| Compound | System | Functional | Remark | ¹⁷O C_Q [MHz] |
|---|---|---|---|---|
| low-density amorphous InGaZnO4 (4.75 g/cm³) | O atom (bonded to 2 In and 1 Ga; 2.84 Å from the defect) at an O vacancy holding one H (charge -1; as H on metal; the missing O was bonded to 2 In and 1 Zn; nearest metals Zn at 1.8 Å, In at 2.3 Å, In at 2.3 Å, Ga at 3.2 Å and Ga at 3.7 Å) | LAK on r2SCAN geometries | such values missed their lab check; a learned potential made the glass; metals trap two of the electrons, and in HSE06 such forms are almost never as stable as charge +1 | 4.00 |